We ran HSE06 hybrid DFT on Cs2AgNbS4 (Fddd) and found that its calculated minimum direct energy gap is 3.28 eV.
When a neutral vacancy on the In sublattice (V(In)) in BiInTe2 (#166) is calculated with r2SCAN+rVV10, the total magnetic moment change ΔM upon vacancy formation is 0.00 Bohr magnetons.
When SrGeO2(OH)2 (Fdd2) is calculated with a search for surface states (r2SCAN) (remark: may differ on a face or cut of like energy), the calculated total extent of surface states into the band gap is 0.35 eV, the calculated extent of occupied surface states into the band gap is 0.35 eV and the calculated energy depth to which empty surface states extend into the bandgap is 0.00 eV.
When the RbLi2Bi2SbTe3Se3 (0 0 1) surface (#8) is calculated with HSE06, as a correction to r2SCAN+rVV10, the ionisation energy (IE) of the most stable crystal face calculated with HSE06 is 2.18 eV and the EA (HSE06) is 0.72 eV.
When La3SmSi4O5N6 (#198) is calculated with r2SCAN meta-GGA, the modulus of rigidity (G) is 58 GPa and the Young modulus is 151 GPa.
We ran r2SCAN meta-GGA on Nb2Co2Sn (#127) and found that its calculated band gap is 0.00 eV.
We ran r2SCAN+U+rVV10 on the Fe(NO3)2 (1 0 -1) surface (#14) and found that its E_surf is 0.39 J/m^2.
When N on O's site in ZnAl2O4 spinel (Fd-3m) is calculated with the study of a defect (r2SCAN, against HSE06's band edges), the E_form (mid-gap Fermi level, growth conditions favoring the defect) is 2.34 eV.
We ran r2SCAN meta-GGA on AuTaS3 (#63) and found that its modulus of rigidity (G) is 49 GPa and its Young modulus is 126 GPa.
We ran G0W0 from r2SCAN on Nb3VO6(SO4)4 (#1) and found that its calculated fundamental band gap from G₀W₀ is 3.66 eV.
We ran r2SCAN meta-GGA on the Na14Li (1 1 0) surface (#136) and found that its electron work function is 2.77 eV.
We ran r2SCAN meta-GGA on Cu2TiO3 (#49) and found that its bulk modulus K is 124 GPa.
We ran r2SCAN meta-GGA on VNi12AuZn2 (#139) and found that its bulk modulus K is 202 GPa.
When Al4SiC4 (#186) is calculated with r2SCAN meta-GGA, the formation energy per atom is -0.09 eV per atom.
When La2Mn2O3Se2 (#139) is calculated with HSE06 (on a learned potential's structures, which DFT didn't relax again where its forces were small, with any size correction from that potential's own relaxations, and in HSE06's lattice) (remark: here with no correction for the supercell's size), the HSE06 diffusion barrier for interstitial copper along the most favourable path is 0.33 eV.
We ran r2SCAN meta-GGA on Hf2GeSiO8 (#82) and found that its static dielectric constant ε_0 is 15.0.
We ran derived from a search for surface states (r2SCAN) on Cu2Al2W3MoO16 (#1) (remark: may differ on a face or cut of like energy; a learned potential puts a cut that couldn't be used 0.25 J/m² lower) and found that its semilocal E_g(surface)/E_g(bulk) is 97 %.
When the (01-18) surface of KSc(CO3)2 (R-3c) is calculated with r2SCAN meta-GGA, the E_surf is 0.48 J/m^2.
We ran r2SCAN meta-GGA on Mn3Cu (#129) and found that its bulk modulus K is 93 GPa.
When a neutral vacancy on the Ca sublattice (V(Ca)) in CaRhAs (#62) (Ca-rich limit) is calculated with r2SCAN meta-GGA, the energy of formation is 2.76 eV.
When the Bi3B5O12 (0 0 1) surface (#62) is calculated with HSE06, as a correction to r2SCAN+rVV10, the ionization potential from the HSE06 hybrid functional is 8.87 eV.
We ran r2SCAN+rVV10 on LaMgNTe (#129) and found that its mass density is 5.22 g/cm³, its energy relative to competing phases is 405 meV per atom, its E_coh is 4.44 eV per atom and its N(E_F) is 0.30 per eV per atom.
We ran r2SCAN meta-GGA on Mg4TeSe3 (#187) and found that its calculated minimum direct energy gap is 1.92 eV and its calculated E_g (with SOC) is 1.40 eV.
When NiZr2Te4 (#6) is calculated with r2SCAN meta-GGA, the mass density is 6.04 g/cm³, the energy relative to competing phases is 27 meV per atom, the E_coh is 4.51 eV per atom and the N(E_F) is 0.22 per eV per atom.